Calculated properties

Co3Si [Pm-3m] / LDA / density of states within about 0.2 eV of the Fermi energy 1.437 states/eV per atom / Fermi-surface average of vF 1.935 10⁵ m/s / spin polarization around the Fermi energy -18.81 % / largest local spin magnetic moment μ_spin 0.226 μ_B
tetragonal TaMo₅Ir₂ [#115] / MS2 / density of states within about 0.2 eV of the Fermi energy 1.071 states/eV per atom
hexagonal Ag₅Pd [#189], lattice fixed to that of Ag₅In / r2SCAN+rVV10 / density of states within about 0.2 eV of the Fermi energy 0.269 states/eV per atom
cubic TaIn [#198] / r2SCAN+SOC / density of states within about 0.2 eV of the Fermi energy 0.762 states/eV per atom
tetragonal Ba₂TaO₄ [#139], P = 6 GPa / LDA / density of states within about 0.2 eV of the Fermi energy 0.284 states/eV per atom
Pb2CdSSe2 [I4mm] / rev-vdW-DF2 / density of states within about 0.2 eV of the Fermi energy 0.073 states/eV per atom
orthorhombic Sr₂AuZn [#38] / HSE06 / density of states within about 0.2 eV of the Fermi energy 0.577 states/eV per atom / Fermi-surface average of vF 4.596 10⁵ m/s
rhombohedral GaAsTe₂ [#166] / AM05 / density of states within about 0.2 eV of the Fermi energy 0.201 states/eV per atom / Fermi-surface average of vF 5.578 10⁵ m/s
tetragonal MgCdTe₂ [#123] / vdW-DF3-opt2 / density of states within about 0.2 eV of the Fermi energy 0.349 states/eV per atom / Fermi-surface average of vF 3.963 10⁵ m/s
cubic ZrVRu₂ [#225] / HSE06 / density of states within about 0.2 eV of the Fermi energy 0.550 states/eV per atom / Fermi-surface average of vF 4.245 10⁵ m/s / Hill shear modulus 83.03 GPa / E_Hill 222.6 GPa / c11 384.2 GPa / c12 157.1 GPa
Sc3ZrN4 [Cmmm] / r²SCAN / density of states within about 0.2 eV of the Fermi energy 0.144 states/eV per atom
orthorhombic TiMoSi₂ [#25] / LDA / density of states within about 0.2 eV of the Fermi energy 0.461 states/eV per atom / Fermi-surface average of vF 5.185 10⁵ m/s
orthorhombic TaSi₂CGe₂ [#44] / PBEsol / density of states within about 0.2 eV of the Fermi energy 0.324 states/eV per atom / Hill shear modulus 32.94 GPa / E_Hill 89.96 GPa / Poisson's ratio (Hill) 0.365 / longitudinal sound speed in the polycrystalline material 4.990 km/s / transverse wave speed cT in a polycrystalline solid 2.298 km/s
Nb4Rh [I4/m] / SOGGA11 / density of states within about 0.2 eV of the Fermi energy 0.745 states/eV per atom
SrAuSb [P-6m2], +1.6% uniaxial strain along [11-20] / BEEF-vdW / density of states within about 0.2 eV of the Fermi energy 0.072 states/eV per atom / total energy per atom referenced to zero strain 1.875 meV/atom / uniaxial stress σ (positive in tension) 1.265 GPa
tetragonal Pb₂VO₄ [#139] / LDA / density of states within about 0.2 eV of the Fermi energy 0.323 states/eV per atom / spin polarization around the Fermi energy 84.53 % / largest local spin magnetic moment μ_spin 0.632 μ_B
tetragonal IrNi [#123] / r2SCAN+SOC / density of states within about 0.2 eV of the Fermi energy 1.042 states/eV per atom
rhombohedral Al₅N₂P₂As [#160], ε_[1-100] = -3%, uniaxial / HSE06 / density of states within about 0.2 eV of the Fermi energy 0.022 states/eV per atom / total energy per atom referenced to zero strain 6.446 meV/atom / uniaxial stress σ (positive in tension) -4.241 GPa
tetragonal Mo₇Cu [#123], lattice fixed to that of Mo₇Ag / mBEEF / density of states within about 0.2 eV of the Fermi energy 0.915 states/eV per atom
tetragonal MgCdPt₂In₂ [#115], (001) plane strained biaxially by +1% / PBEsol / density of states within about 0.2 eV of the Fermi energy 0.415 states/eV per atom / half-trace of the in-plane stress tensor (compression negative) 1.176 GPa
tetragonal Ca₂HgNAs [#123] / PBEsol / density of states within about 0.2 eV of the Fermi energy 0.236 states/eV per atom / Hill shear modulus 40.71 GPa / E_Hill 102.6 GPa / c11 134.6 GPa / c12 26.48 GPa / c13 46.22 GPa
tetragonal ScRh₂NiB [#123], (110) plane strained biaxially by +1.5% / TM / density of states within about 0.2 eV of the Fermi energy 0.067 states/eV per atom / half-trace of the in-plane stress tensor (compression negative) 5.203 GPa
orthorhombic AgCu [#38] / PBEsol+D3(BJ) / density of states within about 0.2 eV of the Fermi energy 0.330 states/eV per atom
tetragonal Y₄NiCu₃ [#123] / PBEsol / density of states within about 0.2 eV of the Fermi energy 0.690 states/eV per atom / Hill shear modulus 38.78 GPa / E_Hill 100.5 GPa / c11 136.0 GPa / c12 54.88 GPa / c13 55.69 GPa